Simulation summary

HSE06 + Boltzmann transport with a constant relaxation time run on Ga1 Ni2 in P63/mmc, #194, r2SCAN-relaxed structure (remark: the same calculation in r2SCAN missed its lab check on Hall coefficients for a constant mean free path; the lattice has imaginary phonons at 295 K in one or more functionals; a component's sign depends on the scattering that is assumed; so anisotropic that a polycrystal's value can lie far from the mean) finished: ordinary weak-field Hall coefficient at 295 K (negative if electron-like) (field along a) = -0.227 ×10⁻¹⁰ m³/C, ordinary weak-field Hall coefficient at 295 K (negative if electron-like) (field along c) = 1.92 ×10⁻¹⁰ m³/C, ordinary weak-field Hall coefficient at 295 K (negative if electron-like) (averaged over directions) = 0.489 ×10⁻¹⁰ m³/C
LAK + Boltzmann transport with a constant mean free path run on trigonal barium disilicide, r2SCAN-relaxed structure (remark: the same calculation in r2SCAN missed its lab check) finished: ordinary weak-field Hall coefficient at 295 K (negative if electron-like) (field along a) = -1.21 ×10⁻¹⁰ m³/C, ordinary weak-field Hall coefficient at 295 K (negative if electron-like) (field along c) = -5.09 ×10⁻¹⁰ m³/C, ordinary weak-field Hall coefficient at 295 K (negative if electron-like) (averaged over directions) = -2.50 ×10⁻¹⁰ m³/C
r²SCAN + Boltzmann transport with a constant relaxation time run on CaAuSn in Imm2, r2SCAN structure, axes a < b < c (remark: this method missed its lab check on Hall coefficients for a constant mean free path; a component's sign depends on the scattering that is assumed; so anisotropic that a polycrystal's value can lie far from the mean) finished: ordinary weak-field Hall coefficient at 295 K (negative if electron-like) (field along a) = 3.34 ×10⁻¹⁰ m³/C, ordinary weak-field Hall coefficient at 295 K (negative if electron-like) (field along b) = 32.4 ×10⁻¹⁰ m³/C, ordinary weak-field Hall coefficient at 295 K (negative if electron-like) (field along c) = 1.98 ×10⁻¹⁰ m³/C, ordinary weak-field Hall coefficient at 295 K (negative if electron-like) (averaged over directions) = 12.6 ×10⁻¹⁰ m³/C
r²SCAN + Boltzmann transport with a constant relaxation time run on L12 NbRh3, r2SCAN-relaxed structure (remark: this method missed its lab check on Hall coefficients for a constant mean free path) finished: ordinary weak-field Hall coefficient at 295 K (negative if electron-like) = 2.79 ×10⁻¹⁰ m³/C
r²SCAN + SOC + Boltzmann transport with a constant relaxation time run on Cs1 Hg1 in P-1, #2, r2SCAN-optimized geometry with lattice parameters a < b < c (remark: the same calculation in r2SCAN missed its lab check on Hall coefficients for a constant mean free path; the mean Hall coefficient's sign depends on the scattering that is assumed) finished: ordinary weak-field Hall coefficient at 295 K (negative if electron-like) (averaged over directions) = -9.31 ×10⁻¹⁰ m³/C
PBEsol + Boltzmann transport with a constant relaxation time run on As1 Cd1 Pd5 in P4/mmm, #123, r2SCAN-relaxed structure (remark: the same calculation in r2SCAN missed its lab check on Hall coefficients for a constant mean free path; a component's sign depends on the scattering that is assumed) finished: ordinary weak-field Hall coefficient at 295 K (negative if electron-like) (field along a) = 1.37 ×10⁻¹⁰ m³/C, ordinary weak-field Hall coefficient at 295 K (negative if electron-like) (field along c) = -1.72 ×10⁻¹⁰ m³/C, ordinary weak-field Hall coefficient at 295 K (negative if electron-like) (averaged over directions) = 0.337 ×10⁻¹⁰ m³/C
LAK + Boltzmann transport with a constant mean free path run on HfBe5 in P6/mmm, r2SCAN structure (remark: the same calculation in r2SCAN missed its lab check) finished: ordinary weak-field Hall coefficient at 295 K (negative if electron-like) (field along a) = 4.26 ×10⁻¹⁰ m³/C, ordinary weak-field Hall coefficient at 295 K (negative if electron-like) (field along c) = 5.18 ×10⁻¹⁰ m³/C, ordinary weak-field Hall coefficient at 295 K (negative if electron-like) (averaged over directions) = 4.57 ×10⁻¹⁰ m³/C
PBEsol + Boltzmann transport with a constant mean free path run on ZrCo3B2 in R-3m, r2SCAN structure (remark: the same calculation in r2SCAN missed its lab check; so anisotropic that a polycrystal's value can lie far from the mean) finished: ordinary weak-field Hall coefficient at 295 K (negative if electron-like) (field along a) = 3.95 ×10⁻¹⁰ m³/C, ordinary weak-field Hall coefficient at 295 K (negative if electron-like) (field along c) = -2.29 ×10⁻¹⁰ m³/C, ordinary weak-field Hall coefficient at 295 K (negative if electron-like) (averaged over directions) = 1.87 ×10⁻¹⁰ m³/C